Computed values

| Crystal | Functional | Remark | Result |
|---|---|---|---|
| lone Y atom on a free-standing 1H-MoS₂ sheet, one layer thick, with Re substituting for one Mo | rev-vdW-DF2 on r2SCAN+rVV10 geometries | the same calculation in r2SCAN+rVV10 missed its lab check | saddle-point energy for passing through, measured from the free-atom limit 0.52 eV; transition-state energy of through-layer migration, adatom on the pristine layer as reference 3.05 eV |
| one Se atom on free-standing graphene with a divacancy whose 4 rim atoms each carry one H | HSE06-D3(BJ) on r2SCAN+rVV10 geometries | r2SCAN+rVV10 missed the one such barrier measured; partly strain, at r2SCAN+rVV10's lattice constant | E(TS) − E(sheet) − E(free atom) for passage through the sheet 1.06 eV |
| one O atom on free-standing monolayer h-BN with a four-atom hole (one N and its three neighbours) whose 6 rim atoms are replaced by O | r2SCAN+rVV10 | r2SCAN+rVV10 missed the one such barrier measured; the top is that of leaving the landing site, not of the opening itself; changing places with one of the sheet's atoms may be far easier | E(TS) − E(sheet) − E(free atom) for passage through the sheet -0.16 eV; saddle-point energy for passage through the sheet, referenced to ½ O₂ 2.65 eV; transmission transition-state energy referenced to the adsorbed atom on the undefected layer 1.39 eV |
| isolated Br atom on free-standing pristine single-layer 1H-WSe₂ | HSE06-D3(BJ) on r2SCAN+rVV10 geometries | r2SCAN+rVV10 missed the one such barrier measured; bonds of the sheet break open; new bonds form within the sheet; partly strain, at r2SCAN+rVV10's lattice constant | E(TS) − E(sheet) − E(free atom) for passage through the sheet 6.56 eV; saddle-point energy for passage through the sheet, referenced to ½ Br₂ 7.71 eV |